Computed values

compound, case, functional, remark, result
butanal adsorbed on amorphous SiO2 with 4.1 F per nm², "intact molecule, surface coverage 0.69 nm^-2", rev-vdW-DF2//r2SCAN+rVV10, "not checked against measurements; one small patch, and a learned potential made the glass; the surface is metastable, as it has a lower form; at best metastable, as a reacted form is lower in r2SCAN+rVV10", adsorption energy (negative if bound) -0.58 eV
CO on clean monoclinic HfO2(001), "intact molecule, surface coverage 0.95 nm^-2", RPBE-D3//r2SCAN+rVV10, "the surface is metastable, as it has a lower form; a bond of the surface opens", adsorption energy (negative if bound) -0.71 eV
Mo(NMe2)4 adsorbed on bare Mo(110), "intact molecule, surface coverage 0.89 nm^-2", rev-vdW-DF2, "the same calculation in r2SCAN+rVV10 missed its lab check; partly dissociated, with a bond stretched by over 18%", adsorption energy (negative if bound) -3.90 eV
"Al(NMe2)3 adsorbed on Si(100)-(2×1), with one Cl on each dimer atom", "coverage 0.85 per nm², intact", HSE06-D3//r2SCAN+rVV10, "not checked against measurements; the gap nearly closes, so it's sensitive to the cell and method; counts from the monomer, though the vapour can be largely dimers; at best metastable, as a reacted form is lower in r2SCAN+rVV10", adsorption energy (negative if bound) -0.61 eV
"BuNH2 adsorbed on Ru(0001), with a full layer of H in fcc hollows", "intact molecule, surface coverage 0.99 nm^-2", rev-vdW-DF2, not checked against measurements, adsorption energy (negative if bound) -0.66 eV
"Zr(NEtMe)4 adsorbed on hydroxylated α-Al2O3(0001), with 15.3 bridging OH per nm²", "intact molecule, surface coverage 0.73 nm^-2", RPBE-D3//r2SCAN+rVV10, not checked against measurements, adsorption energy (negative if bound) -1.32 eV
H2O2 adsorbed on Ni(111), -, rev-vdW-DF2, this method missed its lab check, adsorption energy (negative if bound) -0.56 eV; formation energy (against H2O(g) and H2(g)) 2.88 eV
RhCl(CO)2 adsorbed on Rh(111) precovered with 9.9 O per nm², 1.01 nm² cell, optB88-vdW//rev-vdW-DF2, "the same calculation in rev-vdW-DF2 missed its lab check on clean surfaces; the layer rearranges into a higher form than its reference, and a lower one may exist; the search may have missed a lower arrangement of the layer", adsorption energy (negative if bound) -2.07 eV; change in adsorption energy from the clean surface (positive if weaker) 1.46 eV
"SiHMe3 adsorbed on TiN(111), with a full layer of O in the places of the next N", "intact molecule, surface coverage 1.08 nm^-2", rev-vdW-DF2, not checked against measurements; an idealized termination, adsorption energy (negative if bound) -0.31 eV
SiMe4 adsorbed on β-Si3N4(0001) with 6.0 NH2 and 6.0 NH per nm², "coverage 0.67 per nm², intact", RPBE-D3//r2SCAN+rVV10, not checked against measurements, adsorption energy (negative if bound) -0.46 eV